Sn3ZnO4 [Pmm2, #25]
functional: rev-vdW-DF2
computed electronic band gap: 0.77 eV

LaGdH6 [R-3m, #166], neutral gadolinium vacancy, cell size N_atoms = 32
functional: PBE
total spin moment per cell: 20.58 μ_B
largest atomic spin magnetic moment: 6.767 μ_B

3R-WS2, free-standing 2D crystal, 3L
functional: PET-OMat-S+D3(BJ) (machine-learned potential)
cleaving energy: 0.54 J m-2

ZnSiBi2 [I-42d, #122]
functional: r²SCAN
average volume per atom: 30.6 Å³ per atom

Ag2CO3 (001) [P21/m, #11], 14.8 Å thin film
functional: r²SCAN
electron affinity: 5.35 eV

CeCo2Si2 [I4/mmm, #139], neutral cerium vacancy, cell size N_atoms = 25
functional: r²SCAN
density of states N(E) averaged over approximately E_F ± 0.4 eV: 0.997 states/eV per atom

HfSSe [C2/m, #12], free-standing 2D crystal, thickness 1 layer
functional: r²SCAN
valence band maximum below the vacuum level: 6.04 eV

Ga4SbAs3 [P-43m, #215], neutral arsenic vacancy, cell size N_atoms = 32
functional: PBEsol
mean outward displacement of first-shell atoms from the defect site: -0.397 angstrom
displacement d_max of the most displaced host atom: 0.620 angstrom

CdHgTe2 (11-20) [P3m1, #156], 9.2 Å thin film
functional: HSE06
computed electronic band gap: 1.82 eV

Sn2GeSi [P-4m2, #115], neutral silicon-on-germanium antisite defect, cell size N_atoms = 32
functional: r²SCAN
mean outward displacement of first-shell atoms from the defect site: -0.034 angstrom
displacement d_max of the most displaced host atom: 0.034 angstrom

beta-Li3VO4, neutral lithium-on-vanadium antisite defect, cell size N_atoms = 32
functional: PBE
mean outward displacement of first-shell atoms from the defect site: -0.293 angstrom
displacement d_max of the most displaced host atom: 1.586 angstrom

InAl3As4 [Amm2, #38], neutral indium-on-arsenic antisite defect (next to 4 Al), cell size N_atoms = 32
functional: PBE
mean outward displacement of first-shell atoms from the defect site: 0.164 angstrom
displacement d_max of the most displaced host atom: 0.246 angstrom

PtCu (10-11) [R-3m, #166], 6.9 Å thin film
functional: r²SCAN
electron work function: 5.29 eV

anti-CdI2-type Ag2F (11-20), 7.4 Å thin film
functional: r2SCAN+D3(BJ)
density of states N(E) averaged over approximately E_F ± 0.2 eV: 0.135 states/eV per atom

GeSb4Te4 [P-3m1, #164]
functional: HSE06
computed electronic gap between occupied and empty levels: 0.076 eV

NbSe2, free-standing 2D crystal
functional: LDA
electron work function: 5.80 eV

Fe3Ni4 [C2/m, #12]
functional: PBE
net magnetic moment μ: 1.49 Bohr magnetons per atom

Bi2O2Se [I4/mmm, #139]
functional: PBE+D3
computed direct band gap: 1.515 eV

Zn2STe (11-20) [P3m1, #156], 6.1 Å thin film
functional: HSE06
electron affinity: 3.12 eV

Ba2CaF6 [P-3m1], (11-20) surface, 4.2 Å film
functional: WC
remark: doubtful: it includes the strain energy of another functional's geometry
surface energy per unit area: 0.42 J m-2

CdZnSSe (11-20) [P3m1, #156], 4.0 Å thin film
functional: PBE
remark: doubtful: it includes the strain energy of another functional's geometry
surface energy per unit area: 0.24 J m-2

Al4PSb3 [Cm, #8]
functional: PBE
ΔE_f: -0.24 eV/atom

ZrGe3O8 [P2/m, #10]
functional: rigid-ion Morse (force field)
average volume per atom: 10.2 Å³ per atom

CdZnSeTe [P1], Ga substituting for Zn (next to 1 Se and 3 Te), 1 in 6
functional: PBEsol
ΔE_sub: 0.82 eV

KLaHf2O6 [Imm2]
functional: SevenNet-0 (machine-learned potential)
ΔE_f: -3.32 eV/atom

HfTiN2 [Pmmn]
functional: SevenNet-0 (machine-learned potential)
remark: without LO-TO splitting
ω_max(Γ): 529 cm-1

ferroelectric LiNbO3 (11-20), 7.6 Å thin film
functional: PBEsol
valence band maximum below the vacuum level: 7.01 eV

AlB2N3, sheet
functional: revPBE+D3(BJ)
ΔE_f: -0.87 eV/atom

ZrTiSi2 [Pmn21], (100) surface, 7.4 Å film
functional: PET-MAD-S 1.6 (machine-learned potential)
surface energy per unit area: 1.98 J m-2

ZrSb [P213], (001) surface, 5.6 Å film
functional: PBEsol
mean NN distance: 2.940 angstrom
vertical distance between the film's topmost and bottommost nuclei: 3.833 angstrom
separation of the closest pair of atoms: 2.940 angstrom

beta-PtAl (110), 6.6 Å thin film
functional: SevenNet-l3i5 (machine-learned potential)
surface energy per unit area: 1.00 J m-2

Zr6MnTe2 [P31m, #157], neutral manganese-on-tellurium antisite defect, cell size N_atoms = 27
functional: PBE
mean outward displacement of first-shell atoms from the defect site: -0.063 angstrom
displacement d_max of the most displaced host atom: 0.086 angstrom